Computed values

InAl4P4As (Imm2, No. 44) by HSE06 => volume 21.9 Å³ per atom
NiAgCu4(10-10) (P-3m1, No. 164), 4.5 Å thick by r2SCAN => work function 4.54 eV
MgCdTaPd9 (I4/mmm) by r2SCAN+D3(BJ)-ATM => density of states within about 0.4 eV of the Fermi level 0.646 states/eV per atom
SnGe2Si4 (P1, No. 1), substitutional arsenic on the tin site (next to 1 Ge, 1 Si and 2 Sn), 1 out of 4 by GFN1-xTB (tight binding) => density of states within about 0.4 eV of the Fermi level 0.230 states/eV per atom
BaPb3, slab model of the (0001) surface, thickness ≈ 14 Å by LDA => calculated band gap 0.00 eV
Zr2WMo3 (R-3m, No. 166), substitutional niobium on the tungsten site, 1 out of 4 by HISS => density of states within about 0.4 eV of the Fermi level 0.414 states/eV per atom
TaSn4S6Se4 (P3m1, No. 156), substitutional bismuth on the tin site (site 2 of 4), 1 out of 12 by rVV10 => density of states within about 0.4 eV of the Fermi level 0.299 states/eV per atom
Nb5Ir7 (Pmm2, No. 25), substitutional copper on the iridium site (site 5 of 5), 1 out of 14 by r2SCAN => density of states within about 0.4 eV of the Fermi level 0.779 states/eV per atom
Ba4HfO6 (R-3c, No. 167), substitutional tantalum on the hafnium site, 1 out of 4 by r2SCAN+rVV10 => net spin moment of the cell 0.977 μB, largest spin moment on one atom 0.083 μB
TlTaSe3(001) (Pnma, No. 62), 22.1 Å thick by PBEsol => electron affinity 4.88 eV
ScWF6 (Fm-3m), neutral W vacancy, 32-atom cell by r2SCAN => density of states within about 0.4 eV of the Fermi level 0.623 states/eV per atom
TiRhCoZn(110) (F-43m, No. 216), 4.2 Å thick by HSE06 (remark: doubtful: it includes the strain energy of another functional's geometry) => surface energy 2.27 J/m²